{"compound": "Y₄As₂S₃", "space_group": "P6̄m2", "system": "substitutional cadmium on the yttrium site (CdY) (6-fold site), substitution level 1/12", "method": "PET-OMat-S+D3(BJ) (machine-learned potential)", "substitution energy [eV]": 4.05}
{"compound": "GaAlNP", "space_group": "R3m", "system": "substitutional zinc on the aluminum site (ZnAl), substitution level 1/7", "method": "RPBE", "remark": "doubtful: it includes the strain energy of another functional's geometry", "substitution energy [eV]": 1.62}
{"compound": "Ga2AsSb", "space_group": "P3m1", "system": "Ge substituting for Sb, 1 in 9", "method": "SevenNet-0+D3(BJ) (machine-learned potential)", "substitution energy [eV]": 0.16}
{"compound": "HfZr₂TiN₄", "space_group": "P2/m", "system": "substitutional tungsten on the zirconium site (WZr) (site 2 of 2), substitution level 1/8", "method": "GGA-PBE", "remark": "doubtful: it includes the strain energy of another functional's geometry", "substitution energy [eV]": 3.47}
{"compound": "CoCuSi4", "space_group": "R-3m", "system": "Pd substituting for Cu, 1 in 4", "method": "GGA-PBE", "substitution energy [eV]": -1.07}
{"compound": "CsCl-type CoAl", "system": "substitutional ruthenium on the aluminum site (RuAl), substitution level 1/16", "method": "LDA", "remark": "doubtful: it includes the strain energy of another functional's geometry", "substitution energy [eV]": 2.91}
{"compound": "Ga₆P₅As", "space_group": "R3", "system": "substitutional silicon on the gallium site (SiGa) (site 3 of 4), substitution level 1/12", "method": "SevenNet-0+D3(BJ) (machine-learned potential)", "substitution energy [eV]": 0.41}
{"compound": "Ge3Si3N8", "space_group": "Cc", "system": "V substituting for Ge (site 2 of 3), 1 in 6", "method": "PET-OMat-S (machine-learned potential)", "substitution energy [eV]": -0.80}
{"compound": "NbNiSi", "space_group": "F4̄3m", "system": "substitutional zirconium on the niobium site (ZrNb), substitution level 1/8", "method": "PET-MAD-S 1.6 (machine-learned potential)", "substitution energy [eV]": -1.47}
{"compound": "Ti₂Ru₃RhAl₂", "space_group": "P4/mmm", "system": "substitutional gold on the rhodium site (AuRh), substitution level 1/4", "method": "MACE-MPA-0 (machine-learned potential)", "substitution energy [eV]": 1.31}
{"compound": "ordered Sn₀.₅Ge₀.₅O", "space_group": "P4/nmm", "system": "substitutional fluorine on the oxygen site (FO) (next to 4 Sn), substitution level 1/16", "method": "MS2", "remark": "doubtful: it includes the strain energy of another functional's geometry", "substitution energy [eV]": 0.63}
{"compound": "geversite (PtSb₂)", "system": "substitutional gallium on the antimony site (GaSb), substitution level 1/32", "method": "r2SCAN+D3(BJ)-ATM", "remark": "doubtful: it includes the strain energy of another functional's geometry", "substitution energy [eV]": 0.80}
{"compound": "C15 HfFe2", "space_group": "Fd-3m", "system": "Mo substituting for Fe, 1 in 16", "method": "GGA-PBEsol", "remark": "doubtful: it includes the strain energy of another functional's geometry", "substitution energy [eV]": 0.81}
{"compound": "ordered Hf₀.₆Zr₀.₄Se₂", "space_group": "P3̄m1", "system": "substitutional antimony on the selenium site (SbSe) (site 1 of 5), substitution level 1/30", "method": "PET-OMat-S+D3(BJ) (machine-learned potential)", "substitution energy [eV]": 2.53}
{"compound": "BiSb₅Te₆", "space_group": "P3m1", "system": "substitutional tin on the antimony site (SnSb) (site 3 of 5), substitution level 1/15", "method": "PBE+D3(BJ)", "remark": "doubtful", "substitution energy [eV]": -0.19}
{"compound": "ordered Si₀.₅Ge₀.₅", "space_group": "P3̄m1", "system": "substitutional antimony on the silicon site (SbSi), substitution level 1/18", "method": "r²SCAN", "remark": "doubtful: it includes the strain energy of another functional's geometry", "substitution energy [eV]": 1.00}